Calculated properties

Compound & Space group & Case & Method & Remark & Result \\
\hline
L12 FeNi3 & Pm-3m & double counting: fixed, bands: pbesol, kelvin: 600 & PBEsol+DMFT at 600 K with a fixed double counting & sensitive to the assumed scattering & paramagnet's power factor at 600 K by DMFT 11.9 μW/(cm K²) \\
CoOs & Pmma & double counting: fixed, bands: pbesol, kelvin: 600 & PBEsol+DMFT at 600 K with a fixed double counting & with mostly assumed scattering & paramagnet's power factor at 600 K by DMFT 0.1 μW/(cm K²); paramagnet's electronic thermal conductivity at 600 K by DMFT 53.9 W/(m K) \\
CrTi$_4$N$_5$ & I4/mmm, #139 & double counting: fixed, bands: r2scan, kelvin: 600 & r2SCAN+DMFT at 600 K with a fixed double counting & with mostly assumed scattering & paramagnet's power factor at 600 K by DMFT 0.0 μW/(cm K²); paramagnet's electronic thermal conductivity at 600 K by DMFT 35.8 W/(m K) \\
LaCo$_2$Ge$_2$ & I4/mmm, #139 & - & r2SCAN+DMFT at 600 K with a fixed double counting & with mostly assumed scattering & paramagnet's power factor at 600 K by DMFT 0.0 μW/(cm K²); paramagnet's electronic thermal conductivity at 600 K by DMFT 29.4 W/(m K) \\
Fe$_3$Ni$_{13}$ & P$\bar{6}$m2, #187 & - & r2SCAN+DMFT at 600 K with a fixed double counting & sensitive to the assumed scattering & paramagnet's power factor at 600 K by DMFT 13.1 μW/(cm K²) \\
ScNi & Pm$\bar{3}$m, #221 & - & r2SCAN+DMFT at 600 K with a fixed double counting & with mostly assumed scattering & paramagnet's power factor at 600 K by DMFT 0.0 μW/(cm K²); paramagnet's electronic thermal conductivity at 600 K by DMFT 82.9 W/(m K) \\
ScMn$_4$Al$_8$ & I4/mmm, #139 & - & r2SCAN+DMFT at 600 K with a fixed double counting & with mostly assumed scattering & paramagnet's power factor at 600 K by DMFT 0.0 μW/(cm K²); paramagnet's electronic thermal conductivity at 600 K by DMFT 16.1 W/(m K) \\
NbFe3Ni12 & Im-3m & double counting: fixed, bands: r2scan, kelvin: 600 & r2SCAN+DMFT at 600 K with a fixed double counting & sensitive to the assumed scattering & paramagnet's power factor at 600 K by DMFT 4.4 μW/(cm K²) \\
RbMn$_2$Te$_4$ & P2/m, #10 & - & r2SCAN+DMFT at 600 K with a fixed double counting & sensitive to the assumed scattering & paramagnet's power factor at 600 K by DMFT 0.3 μW/(cm K²) \\
Fe5Al4 & I4/mmm & - & r2SCAN+DMFT at 600 K with a fixed double counting & - & paramagnet's power factor at 600 K by DMFT 0.0 μW/(cm K²) \\